Relaxed structures from a DFT study of interstitial Mg at the perfect basal screw dislocation in AlN (P63mc)

They can include metastable forms and reference structures, such as a clean host or a free molecule. Learned potentials proposed many of the starting structures, and made any amorphous part.

The defect in the perfect supercell (Al288MgN288, charge -2), relaxed in r2SCAN:
577
Lattice="16.144 -14.9349 0 16.144 14.9349 0 0 0 12.4276" pbc="T T T"
Al 14.363 -12.436 0.007
N 14.341 -10.527 0.024
N 19.846 -10.426 0.017
Al 17.931 -10.153 0.046
Al 12.547 -9.96 0.004
N 12.534 -8.058 0.003
N 17.937 -8.107 0.021
N 23.334 -8.05 0.002
Al 8.96 -7.483 -0.001
Al 19.72 -7.521 0.015
N 14.331 -5.555 0
N 19.733 -5.592 0.009
N 25.127 -5.577 -0.001
Al 12.54 -4.982 0.002
Al 17.936 -5.016 0.011
Al 23.332 -4.99 0.003
N 12.543 -3.085 0.001
N 17.937 -3.104 0.005
N 23.328 -3.09 0.002
Al 14.343 -2.514 0.003
Al 19.731 -2.519 0.004
N 8.957 -0.596 -0.001
N 14.345 -0.612 0.001
N 19.731 -0.616 0.001
N 25.116 -0.606 -0.001
Al 7.134 -0.007 0.012
Al 12.549 -0.021 0.001
Al 17.937 -0.033 0.002
Al 23.323 -0.026 0
N 7.191 1.907 0.007
N 12.558 1.879 0
N 23.32 1.874 0
N 28.705 1.892 0.009
Al 8.974 2.479 0
Al 14.35 2.461 -0.001
Al 19.731 2.453 -0.001
Al 25.115 2.466 0.001
N 8.987 4.383 0.001
N 25.111 4.364 0.002
Al 23.319 4.942 -0.001
Al 7.191 4.982 0.004
Al 14.346 7.414 0.001
Al 8.981 7.458 0.001
N 14.337 9.295 0.005
Al 3.673 2.605 0.093
N 17.905 -12.172 0.23
Al 1.825 0.956 0.565
N 6.292 -5.627 1.547
N 9.851 -3.088 1.549
Al 27.813 -2.5 1.547
Al 6.243 -2.447 1.547
N 27.81 -0.601 1.544
Al 26.019 -0.017 1.55
Al 31.411 0.001 1.523
Al 4.227 0.094 1.451
N 17.043 4.351 1.547
Al 20.628 4.942 1.549
N 20.628 6.838 1.545
Al 17.044 7.433 1.542
Al 22.428 7.424 1.549
N 17.045 9.331 1.53
Al 15.243 9.913 1.541
N 15.232 11.798 1.539
N 15.251 -12.995 1.591
N 11.649 -10.552 1.561
Al 15.16 -9.855 1.593
Al 20.673 -9.924 1.589
N 9.854 -8.072 1.555
N 15.19 -7.981 1.568
N 20.651 -8.023 1.588
Al 11.645 -7.472 1.558
Al 17.038 -7.521 1.563
Al 22.44 -7.468 1.563
N 11.646 -5.572 1.557
N 17.034 -5.589 1.563
N 22.438 -5.567 1.558
Al 9.85 -4.986 1.552
Al 15.243 -5.003 1.56
Al 20.634 -5.002 1.555
Al 26.022 -4.99 1.554
N 4.511 -3.206 1.595
N 15.242 -3.096 1.557
N 20.634 -3.096 1.555
N 26.017 -3.091 1.553
Al 11.641 -2.498 1.552
Al 17.038 -2.52 1.556
Al 22.427 -2.512 1.555
N 0.846 -0.674 1.577
N 6.242 -0.561 1.56
N 11.65 -0.6 1.553
N 17.038 -0.616 1.554
N 22.424 -0.611 1.554
Al 9.848 -0.011 1.552
Al 15.243 -0.029 1.553
Al 20.629 -0.032 1.554
N 9.872 1.892 1.557
N 15.247 1.872 1.552
N 20.629 1.868 1.552
N 26.009 1.883 1.554
N 4.587 2.029 1.631
Al 6.342 2.519 1.586
Al 11.661 2.468 1.554
Al 17.041 2.454 1.551
Al 22.422 2.458 1.553
Al 27.803 2.479 1.555
N 6.336 4.43 1.576
N 11.668 4.367 1.555
N 22.42 4.355 1.552
Al 15.25 4.943 1.552
Al 9.874 4.965 1.557
Al 26.002 4.963 1.555
N 15.252 6.838 1.552
N 9.875 6.867 1.557
Al 11.667 7.448 1.552
N 11.667 9.347 1.552
Al 20.643 9.871 1.57
Al 17.02 12.391 1.567
N 16.938 -10.27 1.728
Al 16.914 -12.098 1.796
Al 1.849 0.035 3.021
Al 14.319 -12.439 3.136
N 14.31 -10.531 3.141
N 19.726 -10.487 3.138
Al 12.527 -9.956 3.125
N 12.534 -8.054 3.118
N 23.339 -8.046 3.125
Al 8.958 -7.481 3.107
Al 14.323 -7.44 3.131
Al 19.751 -7.445 3.132
N 8.96 -5.583 3.106
N 25.126 -5.574 3.108
N 14.332 -5.549 3.125
N 19.742 -5.55 3.121
Al 7.164 -4.985 3.095
Al 12.539 -4.979 3.111
Al 17.933 -5.005 3.113
Al 23.33 -4.989 3.112
N 7.167 -3.089 3.094
N 12.543 -3.083 3.106
N 17.936 -3.097 3.111
N 23.327 -3.089 3.11
N 28.707 -3.092 3.101
Al 3.598 -2.51 3.092
Al 8.95 -2.491 3.101
Al 14.341 -2.509 3.107
Al 19.732 -2.519 3.109
Al 25.122 -2.504 3.106
N 3.607 -0.635 3.132
N 8.962 -0.595 3.107
N 14.345 -0.609 3.106
N 19.731 -0.617 3.107
N 25.118 -0.605 3.104
N 30.489 -0.586 3.091
Al 7.145 0.002 3.086
Al 12.549 -0.02 3.106
Al 17.937 -0.033 3.106
Al 23.324 -0.024 3.105
Al 28.705 -0.009 3.101
N 7.213 1.906 3.138
N 12.559 1.88 3.108
N 17.938 1.867 3.104
N 23.319 1.875 3.106
N 28.681 1.892 3.116
Al 3.588 2.538 3.122
Al 8.987 2.482 3.121
Al 14.351 2.46 3.106
Al 19.731 2.455 3.104
Al 25.113 2.468 3.107
N 8.993 4.385 3.118
N 14.354 4.358 3.104
N 19.731 4.353 3.102
N 25.108 4.367 3.109
Al 17.936 4.94 3.101
Al 23.316 4.948 3.107
Al 7.202 4.987 3.127
Al 12.562 4.955 3.106
N 17.934 6.834 3.095
N 23.316 6.842 3.107
N 12.563 6.854 3.105
Al 14.356 7.44 3.104
Al 19.73 7.417 3.106
Al 8.984 7.461 3.113
N 14.355 9.334 3.103
N 19.728 9.299 3.11
Al 12.568 9.943 3.102
Al 17.945 9.918 3.094
N 17.949 11.801 3.087
Al 14.361 12.447 3.089
N 17.903 -12.94 3.166
Al 17.947 -9.85 3.208
N 17.954 -7.974 3.164
Al 6.27 -2.495 4.648
N 0.918 -0.573 4.608
Al 4.49 -0.005 4.643
Al 31.413 0.002 4.639
Al 17.043 7.434 4.649
N 17.04 9.326 4.641
Al 15.258 9.946 4.646
N 15.258 11.846 4.641
Al 17.059 12.462 4.623
N 15.236 -13.022 4.678
Al 17.029 -12.415 4.728
N 11.64 -10.555 4.675
N 17.027 -10.508 4.72
Al 15.234 -9.942 4.683
Al 20.638 -9.945 4.687
N 9.853 -8.072 4.662
N 15.235 -8.039 4.673
N 20.644 -8.042 4.687
Al 11.643 -7.472 4.67
Al 22.435 -7.468 4.674
Al 17.032 -7.442 4.697
N 6.277 -5.598 4.651
N 11.646 -5.573 4.665
N 22.431 -5.568 4.668
N 17.029 -5.548 4.683
Al 9.851 -4.986 4.658
Al 15.236 -4.977 4.674
Al 20.635 -4.983 4.672
Al 26.022 -4.989 4.661
N 4.488 -3.116 4.653
N 9.857 -3.088 4.655
N 15.24 -3.081 4.666
N 20.634 -3.085 4.668
N 26.019 -3.091 4.66
Al 11.647 -2.499 4.66
Al 17.039 -2.513 4.664
Al 22.428 -2.507 4.662
Al 27.816 -2.499 4.655
N 6.286 -0.596 4.661
N 11.655 -0.602 4.661
N 17.039 -0.613 4.661
N 22.425 -0.609 4.659
N 27.803 -0.601 4.655
Al 9.856 -0.011 4.656
Al 15.244 -0.029 4.659
Al 20.629 -0.031 4.659
Al 26.014 -0.017 4.659
N 4.481 1.908 4.678
N 9.879 1.889 4.672
N 15.248 1.87 4.658
N 20.629 1.868 4.657
N 26.002 1.883 4.663
Al 6.276 2.487 4.664
Al 11.665 2.471 4.664
Al 17.041 2.452 4.657
Al 22.422 2.458 4.659
Al 27.794 2.479 4.67
N 17.041 4.348 4.653
N 6.287 4.395 4.671
N 11.671 4.37 4.662
N 22.42 4.354 4.659
Al 15.25 4.946 4.657
Al 20.629 4.94 4.657
Al 9.88 4.968 4.668
Al 25.997 4.964 4.665
N 15.25 6.842 4.654
N 20.63 6.832 4.655
N 9.88 6.869 4.666
Al 22.419 7.442 4.654
Al 11.671 7.453 4.659
N 11.669 9.352 4.655
Al 20.625 9.93 4.651
N 17.942 -13.025 6.241
Al 14.345 -12.449 6.233
N 14.336 -10.544 6.232
N 19.735 -10.539 6.235
Al 12.547 -9.964 6.224
N 12.544 -8.062 6.219
N 23.332 -8.061 6.225
N 17.939 -8.042 6.239
Al 8.959 -7.482 6.214
Al 14.34 -7.471 6.23
Al 19.735 -7.468 6.233
N 8.962 -5.585 6.211
N 14.338 -5.57 6.225
N 19.733 -5.566 6.224
N 25.121 -5.578 6.213
Al 7.168 -4.993 6.204
Al 12.544 -4.987 6.218
Al 17.937 -4.984 6.23
Al 23.328 -4.99 6.219
N 7.175 -3.097 6.201
N 12.549 -3.088 6.214
N 17.939 -3.085 6.222
N 23.326 -3.09 6.216
N 28.71 -3.092 6.206
Al 3.588 -2.499 6.191
Al 8.96 -2.498 6.208
Al 14.342 -2.503 6.218
Al 19.734 -2.507 6.22
Al 25.12 -2.504 6.212
N 3.599 -0.598 6.203
N 8.969 -0.599 6.213
N 14.347 -0.606 6.215
N 19.732 -0.609 6.216
N 25.111 -0.606 6.21
N 30.498 -0.596 6.193
Al 1.806 0.006 6.165
Al 7.169 -0.006 6.208
Al 12.552 -0.019 6.213
Al 17.936 -0.031 6.215
Al 23.321 -0.023 6.213
Al 28.709 -0.011 6.209
N 7.175 1.897 6.223
N 12.561 1.879 6.216
N 17.937 1.866 6.211
N 23.316 1.874 6.213
N 28.692 1.892 6.219
Al 19.732 2.449 6.211
Al 3.589 2.487 6.237
Al 8.967 2.478 6.217
Al 14.352 2.458 6.212
Al 25.108 2.47 6.215
N 19.732 4.343 6.207
N 8.977 4.38 6.217
N 14.354 4.354 6.207
N 25.103 4.368 6.216
Al 17.941 4.934 6.204
Al 7.18 4.97 6.224
Al 12.565 4.957 6.213
Al 23.313 4.952 6.212
N 17.942 6.826 6.195
N 23.314 6.849 6.207
N 12.565 6.856 6.211
Al 14.357 7.446 6.204
Al 19.731 7.43 6.203
Al 8.979 7.456 6.217
N 14.356 9.344 6.197
N 19.728 9.324 6.2
Al 12.568 9.945 6.207
Al 17.937 9.937 6.189
N 17.939 11.832 6.173
Al 14.367 12.441 6.201
Al 17.938 -9.947 6.257
N 4.495 -3.115 7.733
N 0.906 -0.596 7.672
N 20.634 6.821 7.747
Al 17.036 7.411 7.74
N 17.03 9.293 7.721
Al 20.63 9.925 7.745
Al 17.054 12.444 7.736
N 15.243 -13.04 7.776
Al 17.043 -12.452 7.804
N 11.645 -10.554 7.772
N 17.036 -10.545 7.785
Al 15.245 -9.965 7.787
Al 20.629 -9.965 7.79
N 9.856 -8.073 7.766
N 15.241 -8.057 7.778
N 20.637 -8.058 7.78
Al 11.648 -7.478 7.772
Al 17.038 -7.471 7.791
Al 22.429 -7.478 7.776
N 6.28 -5.601 7.757
N 11.649 -5.578 7.77
N 17.033 -5.568 7.779
N 22.429 -5.575 7.772
Al 9.856 -4.99 7.765
Al 15.239 -4.99 7.776
Al 20.633 -4.989 7.777
Al 26.02 -4.991 7.765
N 9.862 -3.092 7.761
N 15.241 -3.089 7.771
N 20.634 -3.089 7.772
N 26.014 -3.093 7.763
Al 6.276 -2.503 7.755
Al 11.651 -2.503 7.767
Al 17.038 -2.511 7.776
Al 22.428 -2.507 7.77
Al 27.81 -2.498 7.759
N 6.28 -0.602 7.759
N 11.66 -0.604 7.765
N 17.038 -0.611 7.771
N 22.424 -0.609 7.768
N 27.793 -0.6 7.754
Al 4.475 -0.018 7.77
Al 9.866 -0.012 7.762
Al 15.243 -0.026 7.77
Al 20.629 -0.029 7.77
Al 26.01 -0.015 7.762
Al 31.399 -0.017 7.764
N 4.482 1.89 7.795
N 9.869 1.888 7.768
N 15.248 1.872 7.767
N 20.628 1.869 7.767
N 26.002 1.884 7.766
Al 6.272 2.481 7.778
Al 11.66 2.469 7.766
Al 17.042 2.452 7.765
Al 22.424 2.456 7.767
Al 27.797 2.48 7.771
N 17.043 4.349 7.76
N 6.284 4.386 7.775
N 11.667 4.367 7.763
N 22.422 4.351 7.764
Al 15.248 4.936 7.759
Al 20.631 4.932 7.756
Al 9.874 4.964 7.768
Al 26.001 4.962 7.769
N 15.246 6.827 7.751
N 9.876 6.864 7.768
Al 11.668 7.449 7.763
Al 22.419 7.438 7.76
N 11.665 9.347 7.757
Al 15.253 9.932 7.753
N 15.254 11.832 7.758
N 17.986 11.688 9.201
N 17.931 -13.058 9.341
Al 14.347 -12.454 9.333
N 14.328 -10.546 9.326
N 19.737 -10.549 9.342
Al 12.547 -9.967 9.325
Al 17.93 -9.962 9.345
N 12.542 -8.063 9.325
N 17.945 -8.05 9.329
N 23.333 -8.062 9.324
Al 8.961 -7.486 9.318
Al 14.342 -7.477 9.332
Al 19.733 -7.469 9.329
N 8.965 -5.588 9.316
N 14.338 -5.574 9.325
N 19.733 -5.568 9.325
N 25.123 -5.579 9.319
Al 7.171 -4.998 9.313
Al 12.546 -4.99 9.324
Al 17.933 -5.002 9.338
Al 23.329 -4.99 9.323
N 7.181 -3.102 9.305
N 12.547 -3.09 9.323
N 17.936 -3.097 9.328
N 23.327 -3.091 9.321
N 28.694 -3.099 9.306
Al 3.592 -2.553 9.293
Al 8.961 -2.499 9.314
Al 14.343 -2.509 9.326
Al 19.732 -2.517 9.328
Al 25.122 -2.505 9.319
N 3.579 -0.642 9.309
N 8.98 -0.601 9.309
N 14.345 -0.609 9.323
N 19.731 -0.615 9.323
N 25.115 -0.606 9.319
N 30.45 -0.588 9.297
Al 1.762 -0.043 9.289
Al 7.184 -0.004 9.306
Al 12.55 -0.021 9.322
Al 17.937 -0.031 9.324
Al 23.323 -0.025 9.322
Al 28.695 -0.002 9.312
N 7.18 1.899 9.324
N 12.558 1.879 9.319
N 17.938 1.868 9.32
N 23.32 1.873 9.321
N 28.683 1.898 9.32
Al 8.969 2.478 9.323
Al 14.35 2.459 9.32
Al 19.732 2.454 9.32
Al 25.115 2.467 9.323
N 8.983 4.38 9.32
N 14.353 4.357 9.316
N 19.732 4.353 9.316
N 25.109 4.366 9.323
Al 12.557 4.948 9.318
Al 17.936 4.935 9.313
Al 23.317 4.945 9.316
Al 7.188 4.969 9.324
N 12.555 6.843 9.316
N 17.934 6.831 9.305
N 23.317 6.839 9.31
Al 14.348 7.417 9.299
Al 19.74 7.39 9.299
Al 8.979 7.455 9.321
N 14.339 9.3 9.284
N 19.75 9.262 9.282
Al 17.964 9.836 9.254
Al 12.564 9.941 9.308
Al 14.35 12.455 9.31
Al 3.574 2.471 9.363
N 16.827 13.933 10.427
Al 16.925 12.149 10.658
N 17.003 -10.52 10.834
N 4.529 -3.232 10.781
N 6.317 -0.594 10.833
N 17.035 9.328 10.843
Al 20.649 9.85 10.824
N 15.219 -13.035 10.878
N 11.65 -10.555 10.882
Al 15.246 -9.96 10.878
Al 20.659 -9.927 10.874
N 9.853 -8.074 10.873
N 15.226 -8.049 10.886
N 20.648 -8.03 10.868
Al 11.645 -7.476 10.876
Al 17.046 -7.519 10.907
Al 22.435 -7.466 10.877
N 6.302 -5.632 10.866
N 11.646 -5.576 10.876
N 17.035 -5.592 10.886
N 22.435 -5.567 10.877
Al 9.851 -4.988 10.873
Al 15.246 -4.999 10.879
Al 20.63 -5.006 10.886
Al 26.022 -4.992 10.871
N 9.853 -3.09 10.873
N 15.243 -3.094 10.876
N 20.632 -3.099 10.88
N 26.016 -3.094 10.871
Al 6.268 -2.493 10.855
Al 11.644 -2.501 10.875
Al 17.039 -2.517 10.882
Al 22.426 -2.513 10.876
Al 27.814 -2.503 10.865
N 11.652 -0.602 10.874
N 17.038 -0.615 10.877
N 22.424 -0.612 10.875
N 27.801 -0.603 10.871
Al 4.49 -0.042 10.878
Al 9.851 -0.014 10.876
Al 15.243 -0.029 10.877
Al 20.629 -0.031 10.876
Al 26.016 -0.017 10.874
Al 31.472 -0.025 10.867
N 4.479 1.894 10.925
N 9.87 1.887 10.873
N 15.247 1.871 10.874
N 20.629 1.869 10.873
N 26.01 1.882 10.877
Al 6.277 2.482 10.888
Al 11.659 2.466 10.873
Al 17.041 2.454 10.873
Al 22.424 2.457 10.874
Al 27.809 2.477 10.88
N 6.305 4.39 10.873
N 11.666 4.364 10.872
N 17.041 4.352 10.869
N 22.422 4.354 10.872
Al 15.248 4.943 10.869
Al 20.63 4.936 10.872
Al 9.874 4.964 10.875
Al 26.004 4.961 10.876
N 15.246 6.841 10.865
N 20.632 6.831 10.868
N 9.875 6.865 10.874
Al 11.668 7.446 10.87
Al 17.041 7.424 10.86
Al 22.432 7.419 10.869
N 11.669 9.345 10.866
Al 15.2 9.846 10.859
N 15.14 11.701 10.855
Al 17.057 -12.525 10.973
Mg 1.88 -1.008 11.989
N 3.892 -0.937 12.34
Al 14.325 -7.45 12.424
N 8.96 -5.584 12.426
Al 7.162 -4.993 12.424
N 7.152 -3.094 12.422
N 28.695 -3.103 12.424
Al 3.745 -2.722 12.401
Al 8.942 -2.493 12.425
Al 25.123 -2.505 12.426
N 30.504 -0.619 12.409
Al 28.723 -0.014 12.414
N 17.938 1.867 12.426
N 14.353 4.36 12.425
N 19.73 4.351 12.424
Al 12.556 4.948 12.426
Al 17.938 4.94 12.422
N 12.553 6.843 12.425
N 17.937 6.838 12.415
N 23.321 6.833 12.425
Al 19.732 7.426 12.418
N 19.735 9.327 12.411
Al 12.56 9.935 12.424
Al 17.937 9.921 12.401
N 17.934 11.834 12.351
Al 14.355 12.414 12.41
